{"formula": "ordered Mg0.5Cd0.5S0.25Se0.75", "sg": "P3m1, No. 156", "xc": "DFT-LDA", "ΔE_f [eV per atom]": -0.9}
{"formula": "In2CuPtTi2", "sg": "P-6m2, No. 187", "xc": "MACE-MPA-0 (machine-learned potential)", "ΔE_f [eV per atom]": -0.3}
{"formula": "ordered SnSSe0.5Te0.5", "sg": "P3m1, No. 156", "xc": "MS0", "remark": "doubtful: it includes the strain energy of another functional's geometry", "ΔE_f [eV per atom]": -0.3}
{"formula": "CuTi2B2", "sg": "P4/mbm, No. 127", "xc": "r2SCAN meta-GGA", "ΔE_f [eV per atom]": -0.6}
{"formula": "SrTaP2O8", "sg": "C2/m", "xc": "DFT (PBEsol)", "ΔE_f [eV per atom]": -2.6}
{"formula": "GaIr2Ca2Si", "sg": "P4mm, No. 99", "xc": "r2SCAN meta-GGA", "ΔE_f [eV per atom]": -0.8}
{"formula": "W3PN2", "sg": "R32, No. 155", "xc": "vdW-DF3-opt2", "remark": "doubtful: it includes the strain energy of another functional's geometry", "ΔE_f [eV per atom]": -0.1}
{"formula": "SnLuSbTe4", "sg": "R3m, No. 160", "xc": "rVV10", "ΔE_f [eV per atom]": -0.6}
{"formula": "Ni4ZrMg", "sg": "F-43m, No. 216", "xc": "DFT (PBEsol)", "ΔE_f [eV per atom]": -0.4}
{"formula": "Cu2Ni6C", "sg": "Fm-3m, No. 225", "xc": "revTPSS", "ΔE_f [eV per atom]": 0.0}
{"formula": "Sc6RuP2", "sg": "P-62m", "xc": "DFT (PBEsol)", "ΔE_f [eV per atom]": -0.9}
{"formula": "BaSr2Ca2Te5", "sg": "C2/m", "xc": "AM05", "remark": "doubtful: it includes the strain energy of another functional's geometry", "ΔE_f [eV per atom]": -1.7}
{"formula": "Ag5ZrSb", "sg": "P4/mmm, No. 123", "xc": "PET-MAD-S 1.6 (machine-learned potential)", "ΔE_f [eV per atom]": 0.2}
{"formula": "GaScF6", "sg": "Fm-3m, No. 225", "xc": "PET-MAD-S 1.6 (machine-learned potential)", "ΔE_f [eV per atom]": -3.6}
{"formula": "Ti3Cu4Ga2", "sg": "P-62m", "xc": "MACE-MPA-0 (machine-learned potential)", "ΔE_f [eV per atom]": -0.2}
{"formula": "TaScP", "sg": "P4/nmm, No. 129", "xc": "HSE06 hybrid DFT", "remark": "doubtful: it includes the strain energy of another functional's geometry", "ΔE_f [eV per atom]": -1.0}